Computed values

| crystal | space group | system | theory | remark | result |
|---|---|---|---|---|---|
| MoHf$_{3}$O$_{9}$ | P$\bar{1}$ | - | r2SCAN | - | E$_{f}$ -3.22 eV/atom |
| Be$_{7}$H$_{4}$Te$_{5}$ | P1 | substitutional Sb impurity at the Te site | the study of a defect (r2SCAN, against HSE06's band edges, with one trapped carrier's self-interaction removed) | - | energy of formation of the defect with the Fermi energy at the gap centre, in the growth limit that favours it 0.21 eV |
| Ca7Mn8SbTe8O48 | P1 | - | r2SCAN+U | the magnetic order is undecided | net magnetic moment μ 0.01 μB per atom |
| HfScLaCaO$_{6}$ | Pc | - | HSE06 | - | calculated VBM–CBM gap 5.90 eV |
| Cu$_{2}$B$_{2}$SeS$_{3}$ | C2 | - | HSE06 with spin-orbit coupling | - | difference between the direct and fundamental band gaps (HSE06+SOC) 0.00 eV; spin–orbit lowering of the HSE06 gap E$_{g}$ 0.01 eV |
| NbAlCl$_{8}$ | C2/c | - | r2SCAN+rVV10 | - | E$_{f}$ -1.69 eV/atom |
| RhAs | Pnma | - | r2SCAN | - | elastic shear modulus 69 GPa; E-modulus 182 GPa |
| La2CuO4 | Cmce | (110) surface | r2SCAN+U+rVV10 | may be polar | surface formation energy 1.39 J m⁻² |